Computed values

Calculations on the (100) surface of HfNi2Si2 [I4/mmm] (5.6 Å film) with GGA-PBE yield an E_vac − E_F of 4.61 eV.